First-principles data

Compound; Space group; Theory; Remark; Energy of mixing from Mg4Sb2N and Mg4As2N in the I4/mmm structure [meV/atom]
Mg₈SbAs₃N₂; Amm2; r2SCAN+D4; doubtful: it includes the strain energy of another functional's geometry; 8.218